{"compound": "cubic Al3 Sc1", "space_group": "Pm-3m", "system": "one P atom captured by the Sc monovacancy, P coordinated by 8 Al and 1 Sc", "method": "r2SCAN meta-GGA", "d_min(P-Al) [angstrom]": 2.38, "d_min(P-Sc) [angstrom]": 3.01, "P–vacancy distance (vacancy on the nearest ideal Sc site) [angstrom]": 1.04}